Relaxed structures from a DFT study of Ni(PF3)4 adsorbed on Al/Ni-terminated NiAl(110) precovered with 4.9 C2H5 per nm²

They can include metastable forms and reference structures, such as a clean host or a free molecule. Learned potentials proposed many of the starting structures, and made any amorphous part.

A slab (Al56C16F12H40Ni57P4), relaxed in rev-vdW-DF2 with the first 56 atoms held:
185
Lattice="14.112 0 0 -4.704 11.6418 0 0 0 30" pbc="T T F"
Ni 0 0 6
Ni 7.056 0 6
Al 4.704 0.832 6
Al 11.76 0.832 6
Ni 2.352 1.663 6
Ni 9.408 1.663 6
Al 0 2.495 6
Al 7.056 2.495 6
Ni 4.704 3.326 6
Ni 11.76 3.326 6
Al 2.352 4.158 6
Al 9.408 4.158 6
Ni 0 4.989 6
Ni 7.056 4.989 6
Al -2.352 5.821 6
Al 4.704 5.821 6
Ni 2.352 6.652 6
Ni 9.408 6.652 6
Al 0 7.484 6
Al 7.056 7.484 6
Ni -2.352 8.316 6
Ni 4.704 8.316 6
Al 2.352 9.147 6
Al 9.408 9.147 6
Ni 0 9.979 6
Ni 7.056 9.979 6
Al -2.352 10.81 6
Al 4.704 10.81 6
Ni 3.528 0 8.037
Ni 10.584 0 8.037
Al 1.176 0.832 8.037
Al 8.232 0.832 8.037
Ni 5.88 1.663 8.037
Ni 12.936 1.663 8.037
Al 3.528 2.495 8.037
Al 10.584 2.495 8.037
Ni 1.176 3.326 8.037
Ni 8.232 3.326 8.037
Al -1.176 4.158 8.037
Al 5.88 4.158 8.037
Ni 3.528 4.989 8.037
Ni 10.584 4.989 8.037
Al 1.176 5.821 8.037
Al 8.232 5.821 8.037
Ni -1.176 6.652 8.037
Ni 5.88 6.652 8.037
Al 3.528 7.484 8.037
Al 10.584 7.484 8.037
Ni 1.176 8.316 8.037
Ni 8.232 8.316 8.037
Al -1.176 9.147 8.037
Al 5.88 9.147 8.037
Ni -3.528 9.979 8.037
Ni 3.528 9.979 8.037
Al 1.176 10.81 8.037
Al 8.232 10.81 8.037
Ni 9.428 1.693 10.008
Al 2.368 4.137 10.023
Ni -0.017 4.977 9.997
Al -2.341 5.8 10.015
Al 4.717 5.783 9.996
Ni 2.367 6.65 10.013
Ni -2.315 8.314 10.035
Al -2.337 10.771 10.017
Al 4.732 10.819 10.015
Ni -4.677 11.589 10.038
Al 4.707 0.795 10.132
Al 11.81 0.818 10.063
Ni 2.398 1.65 10.139
Al -0.006 2.459 10.055
Al 7.076 2.498 10.098
Ni 4.695 3.259 10.124
Ni 11.792 3.285 10.065
Al 9.412 4.13 10.1
Ni 7.1 4.978 10.099
Ni 9.404 6.601 10.067
Al 0.035 7.475 10.078
Al 7.079 7.466 10.104
Ni 4.739 8.312 10.107
Al 2.354 9.12 10.058
Al 9.405 9.099 10.073
Ni 7.028 9.925 10.104
Ni 2.336 11.636 10.062
Ni 0.043 9.951 10.178
Ni 10.624 0 11.929
Ni 1.182 3.367 11.897
Ni 3.54 4.993 11.908
Ni 10.668 4.962 11.944
Ni -1.17 6.597 11.949
Ni 5.773 6.58 11.917
Ni 3.584 9.99 11.866
Al 8.331 0.816 12.046
Ni 5.943 1.657 12.034
Ni -3.533 9.933 11.987
Ni -1.337 11.567 11.984
Al 1.098 0.865 12.077
Al 10.624 2.467 12.134
Al 5.881 4.147 12.12
Al 1.177 5.781 12.075
Al 10.654 7.425 12.062
Ni 1.254 8.28 12.12
Ni 8.281 8.277 12.074
Al 8.237 10.755 12.082
Ni 12.985 1.634 12.163
Ni 8.275 3.307 12.227
Al -1.145 4.159 12.155
Al 3.49 7.429 12.162
Al -1.138 9.059 12.167
Al 1.25 10.804 12.243
Al 8.292 5.792 12.263
Al 3.506 2.515 12.442
Al 5.86 9.144 12.43
C -1.968 10.209 13.775
H 5.77 1.367 13.908
H -3.076 10.206 13.934
H -1.688 11.283 13.934
C 5.916 0.246 14.021
C -0.266 1.113 14.025
C 8.179 6.954 14.013
C 2.078 7.882 14.035
H 7.958 8.057 13.963
H 0.815 0.85 14.183
C 8.209 3.324 14.27
H 3.171 7.793 14.254
H 13.341 0.195 14.372
H 7.233 6.56 14.427
H 1.865 8.893 14.413
C 3.295 2.53 14.488
H 7.391 2.644 14.545
C 5.543 9.186 14.463
H 0.261 11.607 14.496
H 8.057 0.256 14.584
H 7.879 4.325 14.591
H 1.689 5.801 14.631
H 4.482 9.463 14.59
H 2.233 2.777 14.66
H -0.042 3.175 14.748
H 10.199 7.395 14.739
H 9.804 1.915 14.824
H 10.314 3.616 14.819
H 0.291 6.877 14.82
H 3.443 1.509 14.879
H 4.026 4.553 14.892
C 1.386 6.828 14.908
H 5.651 8.164 14.866
H -1.688 8.345 14.916
C -1.353 9.395 14.936
H -0.253 9.387 14.908
H 6.275 11.207 14.859
C 7.065 0.03 15.016
C -0.569 2.246 15.015
H 12.467 2.471 15.037
C 9.47 2.944 15.046
H 9.699 5.731 15.049
C 9.333 6.766 15.009
H 5.253 3.298 15.125
H 7.487 9.941 15.13
C 4.179 3.52 15.25
C 6.415 10.177 15.234
H 2.408 10.624 15.351
H 6.948 0.66 15.915
H -1.657 9.83 15.904
H -0.263 1.963 16.039
H 1.657 6.96 15.971
H 9.024 7.057 16.029
H 9.291 2.996 16.137
F 9.797 10.026 16.19
H 3.969 3.508 16.334
H 6.184 10.181 16.315
F 4.311 0.268 17.254
F -2.033 7.391 17.616
F 2.342 1.552 17.672
P 9.723 10.178 17.762
F 8.725 11.399 17.817
F -0.024 8.639 17.936
F 8.686 9.024 18.047
P 3.144 0.354 18.315
P -1.474 8.533 18.553
Ni -2.611 10.268 18.866
F 3.918 1.173 19.421
F -1.112 7.633 19.799
P -3.094 10.395 20.902
F -3.988 11.592 21.41
F 10.219 9.215 21.578
F -1.933 10.516 21.962

A slab (Al56C16F12H40Ni57P4), relaxed in rev-vdW-DF2 with the first 56 atoms held:
185
Lattice="14.112 0 0 -4.704 11.6418 0 0 0 30" pbc="T T F"
Ni 0 0 6
Ni 7.056 0 6
Al 4.704 0.832 6
Al 11.76 0.832 6
Ni 2.352 1.663 6
Ni 9.408 1.663 6
Al 0 2.495 6
Al 7.056 2.495 6
Ni 4.704 3.326 6
Ni 11.76 3.326 6
Al 2.352 4.158 6
Al 9.408 4.158 6
Ni 0 4.989 6
Ni 7.056 4.989 6
Al -2.352 5.821 6
Al 4.704 5.821 6
Ni 2.352 6.652 6
Ni 9.408 6.652 6
Al 0 7.484 6
Al 7.056 7.484 6
Ni -2.352 8.316 6
Ni 4.704 8.316 6
Al 2.352 9.147 6
Al 9.408 9.147 6
Ni 0 9.979 6
Ni 7.056 9.979 6
Al -2.352 10.81 6
Al 4.704 10.81 6
Ni 3.528 0 8.037
Ni 10.584 0 8.037
Al 1.176 0.832 8.037
Al 8.232 0.832 8.037
Ni 5.88 1.663 8.037
Ni 12.936 1.663 8.037
Al 3.528 2.495 8.037
Al 10.584 2.495 8.037
Ni 1.176 3.326 8.037
Ni 8.232 3.326 8.037
Al -1.176 4.158 8.037
Al 5.88 4.158 8.037
Ni 3.528 4.989 8.037
Ni 10.584 4.989 8.037
Al 1.176 5.821 8.037
Al 8.232 5.821 8.037
Ni -1.176 6.652 8.037
Ni 5.88 6.652 8.037
Al 3.528 7.484 8.037
Al 10.584 7.484 8.037
Ni 1.176 8.316 8.037
Ni 8.232 8.316 8.037
Al -1.176 9.147 8.037
Al 5.88 9.147 8.037
Ni -3.528 9.979 8.037
Ni 3.528 9.979 8.037
Al 1.176 10.81 8.037
Al 8.232 10.81 8.037
Ni 9.426 1.694 10.008
Al 2.367 4.137 10.023
Ni -0.016 4.978 9.997
Al -2.34 5.801 10.014
Al 4.715 5.781 9.996
Ni 2.367 6.65 10.014
Ni -2.31 8.317 10.034
Al -2.335 10.773 10.018
Al 4.732 10.818 10.015
Ni -4.676 11.592 10.036
Al 4.707 0.794 10.131
Al 11.809 0.818 10.062
Ni 2.399 1.651 10.139
Al -0.005 2.461 10.056
Al 7.074 2.497 10.097
Ni 4.694 3.257 10.124
Ni 11.793 3.285 10.065
Al 9.411 4.13 10.099
Ni 7.098 4.978 10.101
Ni 9.4 6.602 10.072
Al 0.035 7.476 10.08
Al 7.077 7.466 10.103
Ni 4.737 8.311 10.107
Al 2.354 9.12 10.058
Al 9.408 9.102 10.066
Ni 7.029 9.925 10.105
Ni 2.335 11.634 10.062
Ni 0.043 9.95 10.183
Ni 10.623 -0.001 11.929
Ni 1.183 3.367 11.899
Ni 3.537 4.99 11.909
Ni 10.668 4.962 11.941
Ni -1.168 6.597 11.949
Ni 5.77 6.576 11.916
Ni 3.584 9.989 11.865
Al 8.331 0.814 12.046
Ni 5.938 1.654 12.036
Ni -3.533 9.935 11.982
Ni -1.333 11.571 11.988
Al 1.099 0.866 12.078
Al 10.623 2.467 12.133
Al 5.878 4.144 12.119
Al 1.177 5.781 12.077
Al 10.657 7.429 12.052
Ni 1.255 8.28 12.121
Ni 8.286 8.289 12.06
Al 8.238 10.761 12.08
Ni 12.984 1.636 12.161
Ni 8.273 3.302 12.221
Al -1.145 4.16 12.158
Al 3.49 7.427 12.162
Al -1.138 9.059 12.18
Al 1.253 10.805 12.244
Al 8.288 5.784 12.268
Al 5.861 9.144 12.43
Al 3.503 2.514 12.456
C -1.95 10.214 13.789
H 5.774 1.37 13.913
H 8.001 8.07 13.892
H -1.672 11.293 13.924
C 5.931 0.252 14.022
C -0.278 1.097 14.02
C 8.181 6.955 13.995
C 2.08 7.881 14.036
H -3.056 10.215 13.952
H 0.806 0.846 14.181
C 8.19 3.351 14.263
H 3.172 7.779 14.254
H 13.341 0.17 14.36
H 7.226 6.629 14.443
H 1.879 8.894 14.414
C 3.296 2.535 14.504
H 7.401 2.64 14.543
C 5.549 9.174 14.464
H 0.282 11.601 14.504
H 8.075 0.295 14.574
H 7.815 4.34 14.576
H 1.673 5.804 14.635
H 10.314 7.036 14.56
H 4.491 9.464 14.591
H 2.231 2.773 14.674
H 9.834 2.011 14.837
H -0.075 3.151 14.77
H 10.284 3.729 14.805
H 0.283 6.891 14.817
H 3.456 1.52 14.907
H 4 4.572 14.888
C 1.377 6.834 14.909
H 5.641 8.148 14.861
H -0.232 9.346 14.887
H 6.307 11.18 14.877
C 7.09 0.042 15.006
C -0.599 2.215 15.02
H 12.436 2.434 15.035
C 9.464 3.031 15.045
C 9.329 6.787 14.995
H -1.721 8.399 15.004
C -1.327 9.427 14.967
H 5.247 3.337 15.121
H 7.502 9.896 15.142
C 6.433 10.146 15.244
C 4.17 3.545 15.252
H 2.457 10.632 15.323
H 9.409 5.754 15.361
H 6.968 0.655 15.916
H 9.195 7.451 15.867
H -1.55 9.922 15.927
H -0.3 1.92 16.044
H 1.646 6.965 15.973
H 9.283 3.092 16.136
F 9.811 10.076 16.181
H 3.97 3.535 16.338
H 6.199 10.144 16.324
F -2.278 6.482 16.93
F 7.201 7.62 17.671
P 9.901 10.124 17.759
F -3.076 11.218 17.872
F 8.662 11.067 18.017
F -0.95 8.054 18.133
F 8.493 5.672 18.153
P -2.32 7.283 18.289
P 8.36 7.167 18.642
Ni 10.079 8.351 18.86
F -1.814 6.126 19.237
F 7.474 6.897 19.922
P 10.285 8.862 20.881
F -2.636 9.797 21.325
F 9.114 9.636 21.602
F 10.488 7.719 21.949

A slab (Al56C16F12H40Ni57P4), relaxed in rev-vdW-DF2 with the first 56 atoms held:
185
Lattice="14.112 0 0 -4.704 11.6418 0 0 0 30" pbc="T T F"
Ni 0 0 6
Ni 7.056 0 6
Al 4.704 0.832 6
Al 11.76 0.832 6
Ni 2.352 1.663 6
Ni 9.408 1.663 6
Al 0 2.495 6
Al 7.056 2.495 6
Ni 4.704 3.326 6
Ni 11.76 3.326 6
Al 2.352 4.158 6
Al 9.408 4.158 6
Ni 0 4.989 6
Ni 7.056 4.989 6
Al -2.352 5.821 6
Al 4.704 5.821 6
Ni 2.352 6.652 6
Ni 9.408 6.652 6
Al 0 7.484 6
Al 7.056 7.484 6
Ni -2.352 8.316 6
Ni 4.704 8.316 6
Al 2.352 9.147 6
Al 9.408 9.147 6
Ni 0 9.979 6
Ni 7.056 9.979 6
Al -2.352 10.81 6
Al 4.704 10.81 6
Ni 3.528 0 8.037
Ni 10.584 0 8.037
Al 1.176 0.832 8.037
Al 8.232 0.832 8.037
Ni 5.88 1.663 8.037
Ni 12.936 1.663 8.037
Al 3.528 2.495 8.037
Al 10.584 2.495 8.037
Ni 1.176 3.326 8.037
Ni 8.232 3.326 8.037
Al -1.176 4.158 8.037
Al 5.88 4.158 8.037
Ni 3.528 4.989 8.037
Ni 10.584 4.989 8.037
Al 1.176 5.821 8.037
Al 8.232 5.821 8.037
Ni -1.176 6.652 8.037
Ni 5.88 6.652 8.037
Al 3.528 7.484 8.037
Al 10.584 7.484 8.037
Ni 1.176 8.316 8.037
Ni 8.232 8.316 8.037
Al -1.176 9.147 8.037
Al 5.88 9.147 8.037
Ni -3.528 9.979 8.037
Ni 3.528 9.979 8.037
Al 1.176 10.81 8.037
Al 8.232 10.81 8.037
Ni 9.429 1.693 10.006
Al 2.369 4.136 10.019
Ni -0.015 4.977 9.996
Al -2.34 5.802 10.014
Al 4.716 5.779 9.995
Ni 2.366 6.649 10.011
Ni -2.313 8.318 10.039
Al -2.336 10.772 10.022
Al 4.733 10.817 10.017
Ni -4.675 11.593 10.039
Al 4.707 0.792 10.135
Al 11.812 0.818 10.061
Ni 2.398 1.648 10.142
Al -0.004 2.46 10.054
Al 7.077 2.497 10.098
Ni 4.695 3.255 10.125
Ni 11.79 3.285 10.062
Al 9.41 4.13 10.098
Ni 7.099 4.976 10.096
Ni 9.407 6.602 10.066
Al 0.034 7.477 10.079
Al 7.08 7.466 10.104
Ni 4.737 8.309 10.104
Al 2.352 9.12 10.057
Al 9.406 9.101 10.075
Ni 7.031 9.927 10.104
Ni 2.336 11.634 10.062
Ni 0.041 9.95 10.187
Ni 10.628 0.004 11.926
Ni 1.19 3.371 11.892
Ni 3.537 4.984 11.907
Ni 10.663 4.964 11.941
Ni -1.169 6.601 11.949
Ni 5.775 6.573 11.914
Ni 3.581 9.984 11.864
Al 8.333 0.816 12.042
Ni 5.947 1.655 12.035
Ni -3.535 9.937 11.994
Ni -1.337 11.57 11.994
Al 1.096 0.865 12.09
Al 10.625 2.47 12.135
Al 5.882 4.143 12.12
Al -1.149 4.166 12.14
Al 1.178 5.782 12.073
Al 10.655 7.428 12.062
Ni 1.254 8.277 12.121
Ni 8.285 8.272 12.079
Al 8.239 10.753 12.082
Ni 12.988 1.647 12.161
Ni 8.279 3.31 12.231
Al 3.49 7.42 12.153
Al -1.14 9.06 12.189
Al 1.253 10.803 12.246
Al 8.284 5.797 12.255
Al 5.867 9.131 12.393
Al 3.507 2.512 12.46
C -1.95 10.214 13.804
H 5.792 1.361 13.918
H -1.673 11.293 13.937
C 5.943 0.242 14.027
C -0.262 1.22 14.039
C 8.199 6.962 14.017
C 2.074 7.86 14.031
H 7.975 8.063 14
H -3.057 10.215 13.969
H 0.784 0.845 14.207
H 3.166 7.745 14.246
C 8.228 3.323 14.275
H 13.246 0.382 14.426
H 7.266 6.55 14.441
H 1.881 8.871 14.419
C 5.49 9.211 14.412
C 3.347 2.527 14.512
H 7.405 2.649 14.549
H 4.41 9.414 14.508
H 0.295 11.594 14.511
H 8.09 0.268 14.565
H 0.168 3.295 14.612
H 7.906 4.327 14.597
H 1.656 5.78 14.616
H 2.283 2.738 14.709
H 10.226 7.408 14.714
H 6.099 11.291 14.703
H 9.813 1.903 14.829
H 10.335 3.598 14.83
H 0.274 6.876 14.814
H 3.54 1.515 14.909
H 4.012 4.579 14.886
H 9.78 5.714 14.927
C 1.368 6.81 14.899
H 5.665 8.216 14.856
H -0.229 9.37 14.91
C 7.106 0.025 15.005
C -0.429 2.437 14.958
H 12.633 2.762 14.993
C 9.385 6.739 14.968
H -1.701 8.395 15.016
C -1.325 9.429 14.984
C 9.484 2.932 15.052
H 5.292 3.374 15.088
H 7.347 10.109 15.147
C 4.214 3.555 15.243
C 6.261 10.296 15.157
H 2.466 10.615 15.325
H 6.995 0.642 15.914
H -1.57 9.911 15.945
H -0.114 2.2 15.99
H 1.645 6.931 15.963
H 9.102 6.955 16.012
H 9.303 2.983 16.143
F 9.588 9.833 16.207
H 5.944 10.367 16.215
H 4.038 3.538 16.333
F 11.685 1.27 17.166
F 7.027 7.776 17.28
F 0.987 0.092 17.388
P 9.642 10.377 17.691
F -3.219 9.541 18.177
F 5.208 8.784 18.444
F 9.909 0.36 18.471
P 11.483 0.467 18.508
P 6.778 8.666 18.56
Ni 7.926 10.392 18.887
F 11.595 1.685 19.508
F 6.83 7.512 19.638
P 8.535 10.416 20.893
F 9.451 9.251 21.434
F 9.384 11.635 21.427
F 7.444 10.39 22.033

A slab (Al56C16F12H40Ni57P4), relaxed in rev-vdW-DF2 with the first 56 atoms held:
185
Lattice="14.112 0 0 -4.704 11.6418 0 0 0 30" pbc="T T F"
Ni 0 0 6
Ni 7.056 0 6
Al 4.704 0.832 6
Al 11.76 0.832 6
Ni 2.352 1.663 6
Ni 9.408 1.663 6
Al 0 2.495 6
Al 7.056 2.495 6
Ni 4.704 3.326 6
Ni 11.76 3.326 6
Al 2.352 4.158 6
Al 9.408 4.158 6
Ni 0 4.989 6
Ni 7.056 4.989 6
Al -2.352 5.821 6
Al 4.704 5.821 6
Ni 2.352 6.652 6
Ni 9.408 6.652 6
Al 0 7.484 6
Al 7.056 7.484 6
Ni -2.352 8.316 6
Ni 4.704 8.316 6
Al 2.352 9.147 6
Al 9.408 9.147 6
Ni 0 9.979 6
Ni 7.056 9.979 6
Al -2.352 10.81 6
Al 4.704 10.81 6
Ni 3.528 0 8.037
Ni 10.584 0 8.037
Al 1.176 0.832 8.037
Al 8.232 0.832 8.037
Ni 5.88 1.663 8.037
Ni 12.936 1.663 8.037
Al 3.528 2.495 8.037
Al 10.584 2.495 8.037
Ni 1.176 3.326 8.037
Ni 8.232 3.326 8.037
Al -1.176 4.158 8.037
Al 5.88 4.158 8.037
Ni 3.528 4.989 8.037
Ni 10.584 4.989 8.037
Al 1.176 5.821 8.037
Al 8.232 5.821 8.037
Ni -1.176 6.652 8.037
Ni 5.88 6.652 8.037
Al 3.528 7.484 8.037
Al 10.584 7.484 8.037
Ni 1.176 8.316 8.037
Ni 8.232 8.316 8.037
Al -1.176 9.147 8.037
Al 5.88 9.147 8.037
Ni -3.528 9.979 8.037
Ni 3.528 9.979 8.037
Al 1.176 10.81 8.037
Al 8.232 10.81 8.037
Ni 9.438 1.68 10.006
Ni 11.79 3.29 10.048
Ni -0.01 4.956 9.996
Al -2.333 5.8 10.006
Al 4.702 5.762 10.038
Ni -2.309 8.314 10.042
Al -2.333 10.769 10.034
Al 4.74 10.802 10.012
Ni -4.681 11.592 10.044
Al 4.717 0.784 10.109
Al 11.816 0.813 10.061
Ni 2.389 1.643 10.082
Al -0.021 2.445 10.054
Al 7.09 2.484 10.085
Ni 4.712 3.256 10.117
Al 2.382 4.123 10.056
Al 9.411 4.126 10.09
Ni 7.108 4.983 10.073
Ni 2.381 6.62 10.051
Ni 9.414 6.599 10.06
Al 0.04 7.47 10.076
Al 7.087 7.467 10.104
Ni 4.746 8.299 10.102
Al 2.36 9.103 10.059
Al 9.415 9.102 10.086
Ni 7.046 9.923 10.127
Ni 2.342 11.62 10.068
Ni 0.046 9.947 10.193
Ni 1.122 3.304 11.903
Ni 10.679 4.952 11.93
Ni -1.182 6.585 11.945
Ni 5.811 6.574 11.929
Ni 3.601 9.973 11.869
Ni 5.925 11.624 11.918
Al 8.339 0.797 12.047
Ni 5.951 1.635 12.014
Ni 3.541 4.95 12.043
Al 1.139 5.776 12.044
Ni -3.524 9.938 12.027
Ni -1.285 11.605 11.995
Al 1.134 0.858 12.055
Al 10.617 2.47 12.105
Al 5.943 4.132 12.07
Al 10.656 7.42 12.058
Ni 1.272 8.268 12.121
Ni 8.284 8.264 12.089
Al 8.262 10.753 12.118
Ni 8.292 3.282 12.226
Al -1.151 4.14 12.164
Al 8.313 5.777 12.231
Al 3.514 7.419 12.16
Al -1.123 9.048 12.185
Ni 12.926 1.612 12.255
Al 3.549 2.458 12.276
Al 1.268 10.782 12.263
Al 5.881 9.109 12.472
C -1.962 10.15 13.789
H 5.782 1.351 13.872
H 3.244 4.724 13.879
H -3.08 10.193 13.918
H -1.667 11.225 13.923
C 5.888 0.23 14.035
C 3.378 3.605 14.024
C 8.235 6.914 13.996
C 2.073 7.911 14.038
H 7.987 8.013 13.992
C 12.937 1.387 14.286
C 8.242 3.28 14.266
H 3.162 7.788 14.254
H 2.391 3.315 14.422
H 7.305 6.481 14.401
H 1.897 8.929 14.418
H 4.443 9.817 14.438
H 13.625 0.565 14.544
H 7.403 2.629 14.546
C 5.464 9.394 14.474
H 0.209 11.638 14.491
H 11.933 1.04 14.572
H 7.954 4.293 14.589
H 1.572 5.844 14.626
H 8.006 0.234 14.66
H 5.439 3.829 14.747
H 10.244 7.378 14.735
H 9.783 1.811 14.806
H 10.362 3.49 14.79
H 0.252 6.996 14.847
H 6.1 10.246 14.779
H 0.225 2.97 14.866
H 12.641 3.476 14.908
H 9.805 5.681 14.94
C 1.343 6.886 14.915
C 9.495 2.853 15.028
C 9.403 6.704 14.971
H -1.725 8.313 14.982
C -1.416 9.37 15.004
H -0.316 9.388 15.045
C 7.002 0.034 15.071
C -0.794 2.625 15.096
C 4.463 3.453 15.098
H 5.072 7.332 15.154
H 4.611 2.404 15.393
H 2.319 10.639 15.445
C 5.518 8.274 15.519
F 1.97 0.947 15.724
H 6.55 8.037 15.812
F 9.014 9.892 15.777
H 6.868 0.695 15.945
H -1.791 9.807 15.947
H 4.206 4.024 16.007
H 9.095 6.918 16.01
H 1.641 6.989 15.975
H 9.334 2.916 16.122
H -0.847 2.413 16.183
H 4.977 8.558 16.439
F 7.55 11.224 17.118
F 3.758 0.693 17.276
P 2.181 0.804 17.285
P 8.836 10.328 17.286
F 2.073 2.335 17.657
F 8.127 9.017 17.809
F -2.668 8.017 18.135
Ni -3.63 11.041 18.371
F -0.87 9.473 18.715
P -2.438 9.392 18.879
F 13.482 1.536 19.988
P 0.364 0.319 20.115
F -2.476 8.846 20.36
F 1.393 0.973 21.117
F 8.954 11.108 21.161
